{"formula": "the Wulff shape of antipolar orthorhombic (Pbca) Hf0.5Zr0.5O2", "case": "long axis a, with water at a chemical potential of -1.5 eV from a free molecule's energy at 0 K, built from the faces (001), (010), (011), (100), (201), (210), (211)", "xc": "r²SCAN+rVV10", "remark": "not checked against measurements", "area share of the (211) faces [%]": 43, "area share of the (100) faces [%]": 7, "area share of the (001) faces [%]": 11, "area share of the (011) faces [%]": 7, "area share of the (201) faces [%]": 9}